When the reaction Ru(C2H5)(CO)* → Ru(C2H5)* + CO* on Ru(10-15) is calculated with rev-vdW-DF2 (remark: this method puts whole depositions too far uphill), the reaction energy relative to isolated adsorbed species, without coadsorbate interactions is -0.27 eV.
When the reaction Si-O + H2O → Si-OH + H-O of one molecule with one Si-O bond in amorphous Zn2SiO4 (at one 1.62 Å bond picked for a low transition state, with the attacked Si bonded to 4 O, and the leaving O to 1 Si and 2 Zn at angles of 95° and 142° to the bond) is calculated with r²SCAN+rVV10 (remark: this method missed its lab check on reaction energies; a learned potential made the glass; other bonds change too; the search is unsure in glasses with a metal; the attacked bond doesn't fully break; includes a lasting rearrangement of the glass), the E(product) − E(empty glass) − E(free molecule) is -0.49 eV.
When the reaction Si(OH)(OtBu)3 → Si(OH)(OtBu)2* + OtBu* (Si(OH)(OtBu)3 = tris(tert-butoxy)(hydroxy)silane) on clean (110) facet of W (surface cell area 1.13 nm²) is calculated with RPBE//r²SCAN+rVV10 (remark: not checked against measurements), the reaction energy to the adsorbed products relative to the separated reactants (annealed surface) is 0.24 eV.
We ran r²SCAN+rVV10//rev-vdW-DF2 on the elementary step SiCl2F2* → SiClF2* + Cl* on the Si-terminated (011) surface of MnP-type RhSi (axes b < a < c) (remark: not checked against measurements) and found that its reaction energy relative to isolated adsorbed species, without coadsorbate interactions is -1.40 eV.
We ran r²SCAN+rVV10 on the reaction BH* → B* + H* (decomposition of an adsorbed fragment; the group's H moves to a surface Ge atom that is three or more bonds from its site) bridging neighbouring atoms of two dimers in one row (Ge and Ge) on otherwise clean Si(001)-(2×1) with a Ge top layer (2.36 nm² supercell) (remark: not checked against measurements; a state with two lone dangling bonds may have a lower, spin-polarized form; its electronic state is in doubt; the reference surface relaxed to a lower form; the surface rearranged as it relaxed) and found that its reaction energy, E(products) − E(reactants) is 1.20 eV.
We ran optB88-vdW//r²SCAN+rVV10 on the reaction O-H* + Ru(tmm)(CO)3 → O-Ru(CO)3(tmm·H)* (Ru(tmm)(CO)3 = tricarbonyl(trimethylenemethane)ruthenium) at a full inhibitor layer of 3-hexyne (bound by hexyne + H* → C6H11*; 2.7 per nm²) on amorphous MoO3 with 4.1 OH/nm² (model of the native oxide on Mo) (surface cell area 1.46 nm²) (remark: not checked against measurements; one patch of a glass that a learned potential made) and found that its ΔE_rxn (separated reactants → adsorbed products) is 0.22 eV.
We ran r²SCAN+rVV10//rev-vdW-DF2 on the reaction H2O* + Cl* → HCl* + OH* on Rh(111) (remark: not checked against measurements; the slab's lower magnetic state isn't used) and found that its reaction energy relative to isolated adsorbed species, without coadsorbate interactions is 1.56 eV.
We ran rev-vdW-DF2 on SiH2Cl2* dissociation to SiH2Cl* + Cl* over Si-terminated TiSi(210) (lattice constants b < c < a) (remark: not checked against measurements) and found that its reaction energy relative to isolated adsorbed species, without coadsorbate interactions is -0.32 eV.